Simulation summary

## Ru(0001), with a quarter layer of O in hcp hollows (2×2), surface Ru atom (bonded to H and 9 Ru; 1.2 Å below the adsorbate-free surface's top heavy atom) beside intact adsorbed NEt3, coverage 0.99 per nm²
r²SCAN ΔSCF on r²SCAN+rVV10 geometries results
remark: its lab check passed, but had no case like this
Fermi-referenced Ru 3d5/2 XPS binding energy calibrated to a single measured peak: 279.54 eV
binding energy offset of the ruthenium 3d5/2 photoemission peak from the substrate's own peak: -0.45 eV
initial-state Ru 3d5/2 chemical shift referenced to the substrate signal: -0.42 eV
core-hole screening contribution to the Ru 3d5/2 BE shift relative to the substrate signal: -0.03 eV